formula; system; functional; remark; result
Ir(hfac)(CO)₂* → Ir(hfac)(CO)* + CO* step on an iridium(111) surface precovered with 11.2 aluminum atoms per nm²; 1.61 nm² cell, hfac: hexafluoroacetylacetonate; harmonic transition-state theory on r²SCAN+rVV10//rev-vdW-DF2; "the same calculation in rev-vdW-DF2 missed its lab check on clean surfaces' barriers; the surface itself rearranges; the search may have missed a lower arrangement of the layer; may be too fast, as any rise to the separated fragments isn't counted"; log10 of the fraction of gas-phase collisions with the surface that lead to reaction at 300 °C 0.0
reaction Mo((CH3)3CN)2Cl2* → Mo((CH3)3CN)Cl2* + (CH3)3CN* on Mo(110) precovered with 2.3 (CH3)3CN per nm²; lateral cell area: 1.75 nm²; harmonic transition-state theory on optB88-vdW//rev-vdW-DF2; "the same calculation in rev-vdW-DF2 missed its lab check on clean surfaces' barriers; the barrier may be too high, as the path starts above the reactants' lowest state; may be too fast, as any rise to the separated fragments isn't counted"; common logarithm of the reaction probability per surface collision from the gas phase at 300 °C, layer blocking not included 0.0
bond-breaking step HCOOH* → HCO* + OH* on Rh(111) with a pre-adsorbed (Cp) layer of 1.3 nm⁻²; lateral cell area: 1.57 nm²; harmonic transition-state theory on rev-vdW-DF2; "this method missed its lab check on clean surfaces' barriers; any barrier to entering the layer is left out"; common logarithm of the reaction probability per surface collision from the gas phase at 300 °C, layer blocking not included -1.0
HCOOH* → HCOO* + H* step on an Ru(0001) slab with 1.9 chd per nm² already adsorbed; 1.59 nm² cell, chd: 1,3-cyclohexadiene; harmonic transition-state theory on rev-vdW-DF2; "this method missed its lab check on clean surfaces' barriers; any barrier to entering the layer is left out"; common logarithm of the reaction probability per surface collision from the gas phase at 300 °C, layer blocking not included 0.0